DFT results

- ZnCaO₂ (R3̄m, no. 166), R3m chemical order, 50% hetero-pairs: SevenNet-0 (machine-learned potential) relative energy vs. the R3̄m ordering with 25% heteroatomic pairs -3.934 meV atom⁻¹
- ordered Sc₀.₅Al₀.₅N (R3̄m, no. 166): rev-vdW-DF2 (remark: doubtful: it includes the strain energy of another functional's geometry) relative energy vs. the R3̄m ordering with 25% heteroatomic pairs -2.964 meV atom⁻¹